| Crystal | Space group | System | Method | Result |
|---|---|---|---|---|
| ordered CuIn₀.₅Al₁.₅ | Fmm2 | - | DFT-r2SCAN | density of states within about 0.2 eV of the Fermi energy 0.327 states/eV per atom |
| Mn₃Ni₃GeP₂ | P6̄ | - | DFT-r2SCAN | density of states within about 0.2 eV of the Fermi energy 0.494 states/eV per atom; degree of spin polarisation around E_F 2.94 %; largest on-site spin moment 3.277 Bohr magnetons |
| V₂WMo₂C₅ | R3̄m | - | rev-vdW-DF2 | density of states within about 0.2 eV of the Fermi energy 0.510 states/eV per atom |
| Hg3Sb | Pmmm | at 4 GPa | SCAN | density of states within about 0.2 eV of the Fermi energy 0.392 states/eV per atom; average Fermi velocity 9.661 10⁵ m/s |
| rock-salt AlAs | Fm-3m | - | DFT-PBEsol | density of states within about 0.2 eV of the Fermi energy 0.400 states/eV per atom; average Fermi velocity 7.501 10⁵ m/s |
| GeSi3C3Sn | P3m1 | +1.2% biaxial strain in the (11-20) plane | DFT (LDA) | density of states within about 0.2 eV of the Fermi energy 0.140 states/eV per atom; strain-induced change in total energy 4.127 meV/atom; average in-plane stress (σ_xx + σ_yy)/2 (tensile > 0) 4.042 GPa |
| ordered Ta₀.₅Nb₀.₅N | P6̄m2 | ε_[11̄00] = +3.6%, uniaxial | DFT-PBEsol | density of states within about 0.2 eV of the Fermi energy 0.078 states/eV per atom; strain-induced change in total energy 22.50 meV/atom; uniaxial tensile stress (negative in compression) 19.13 GPa |
| CsCl-type CoGa | - | - | DFT (LDA) | density of states within about 0.2 eV of the Fermi energy 0.580 states/eV per atom; average Fermi velocity 2.874 10⁵ m/s |
| ThFe2 | Fd-3m | at 9 GPa | LDA (VWN) | density of states within about 0.2 eV of the Fermi energy 1.453 states/eV per atom; degree of spin polarisation around E_F -50.84 %; largest on-site spin moment 1.575 Bohr magnetons |
| CoNi₂Si₆ | P3̄m1 | - | r2SCAN+rVV10 | density of states within about 0.2 eV of the Fermi energy 0.140 states/eV per atom |
| Bi2Te3-type In2Te3 | R-3m | - | DFT (LDA) | density of states within about 0.2 eV of the Fermi energy 0.293 states/eV per atom |
| WHfS₄ | Cmmm | - | DFT (LDA) | density of states within about 0.2 eV of the Fermi energy 0.660 states/eV per atom |